{"compound": "BNbNi2O6", "space_group": "Pnma", "method": "r2SCAN+U", "Ni root mean square displacement (1D RMSD) at 0 K [angstrom]": 0.038, "Nb root mean square displacement (1D RMSD) at 0 K [angstrom]": 0.031, "B root mean square displacement (1D RMSD) at 0 K [angstrom]": 0.050, "O root mean square displacement (1D RMSD) at 0 K [angstrom]": 0.052}
{"compound": "F8In2Mg", "space_group": "C2/m", "method": "r2SCAN", "dNN(Mg–F) [angstrom]": 1.90, "dNN(In–F) [angstrom]": 2.02}
{"compound": "CaMo2O4", "space_group": "Pnma", "method": "r2SCAN+U and HSE06", "frequency of the most intense IR-active phonon [cm^-1]": 442, "intensity of the strongest IR band [km/mol]": 929, "ΣI_IR [km/mol]": 5011, "highest LO frequency of the IR-active modes [cm^-1]": 712}
{"compound": "RbOH", "space_group": "Cmc21", "method": "r2SCAN", "remark": "signs depend on the cell's orientation", "d15 [pC/N]": -4.8, "d24 [pC/N]": -2.6, "d31 [pC/N]": 2.4, "d32 [pC/N]": 8.1, "d33 [pC/N]": -7.5}